First-principles data

## CoPd$_2$Te$_4$ [C2/m, no. 12]
r2SCAN results
nearest-neighbour Co–Te distance: 2.65 Å
nearest-neighbour Pd–Te distance: 2.72 Å

## Pd$_2$ZnAl$_3$ [P4/mmm, no. 123]
r2SCAN results
nearest-neighbour Pd–Al distance: 2.62 Å
nearest-neighbour Zn–Al distance: 2.68 Å

## Y$_3$Ag$_2$In$_4$ [C2/m, no. 12]
r2SCAN results
nearest-neighbour Ag–In distance: 2.76 Å
nearest-neighbour Y–In distance: 3.20 Å
nearest-neighbour Y–Ag distance: 3.22 Å

## BaCu$_3$Pd$_4$O$_{12}$ [Im$\bar{3}$, no. 204]
r2SCAN+U results
nearest-neighbour Cu–O distance: 1.93 Å
nearest-neighbour Pd–O distance: 2.02 Å
nearest-neighbour Ba–O distance: 2.75 Å

## V$_2$RhC [R3m, no. 160]
r2SCAN results
nearest-neighbour V–C distance: 2.00 Å
nearest-neighbour V–Rh distance: 2.64 Å

## Ag9Au2Sb [P4/mmm]
r2SCAN results
nearest-neighbour Ag–Au distance: 2.89 Å
d$_{NN}$(Ag–Ag): 2.90 Å
nearest-neighbour Ag–Sb distance: 2.95 Å

## tetragonal RbLi2CuSe2 [I4/mmm]
r2SCAN+rVV10 results
nearest-neighbour Cu–Se distance: 2.21 Å
nearest-neighbour Li–Se distance: 2.60 Å
nearest-neighbour Rb–Cu distance: 3.26 Å

## Ni25Ge9 [P-3]
r2SCAN results
nearest-neighbour Ni–Ge distance: 2.32 Å
d$_{NN}$(Ni–Ni): 2.43 Å